Calculations on a Te atom occupying a Br lattice site in AuBr (space group Fddd) (+2% (110) epitaxial strain, dopant fraction 1/16) with PBE yield a calculated widest gap in the density of states around EF of 1.380 eV and a calculated HOMO-LUMO energy gap ΔEHL of 0.565 eV.
Calculations on PdNiSi2 (space group Pmn2_1) with PBEsol yield an enthalpy of formation of -0.56 eV atom⁻¹.